Simulation summary

* orthorhombic CrVO₄ [Cmmm, no. 65]: GGA-PBE cell parameter a 6.360 angstrom, lattice parameter b 6.432 angstrom, c 2.882 angstrom, theoretical density 4.702 g/cm^3, mean distance to the closest neighbouring atom 1.916 angstrom, d_min(O–first shell) 1.911 angstrom
* cubic perovskite BaTiO₃: GGA-PBE bulk elastic modulus 162 GPa; vs experimental value: bulk modulus 200 GPa (cubic perovskite)
* PbGe3S4 [Pm]: r2SCAN meta-GGA (remark: doubtful: it includes the strain energy of another functional's geometry) heat of formation -0.3 eV/atom
* AlGe2TaO6 [P4/mmm]: HSE06@PBE calculated direct band gap 2.396 eV